| compound | space group | case | theory | remark | result |
|---|---|---|---|---|---|
| Ni4Sc8Zn3Li | I4/mmm, No. 139 | - | r²SCAN | - | V/N 17.2 Å3/atom |
| Cu2CaO3 | Pmmn, No. 59 | lead atom occupying a copper lattice site (PbCu), 1/16 substitution | r²SCAN | doubtful: the k-mesh, or the interpolation on it, may be too coarse | cell parameter a 4.110 Å; cell parameter along the b axis 10.26 Å; cell parameter along the c axis 3.557 Å |
| RuCoSrGe2(100) | I-4m2, No. 119 | 8.2 Å thin film | r2SCAN+rVV10 | - | E_surf 1.74 J m-2 |
| Sc3P | Pnma, No. 62 | - | PBEsol | - | density of states within about 0.4 eV of the Fermi energy 1.092 states/eV per atom |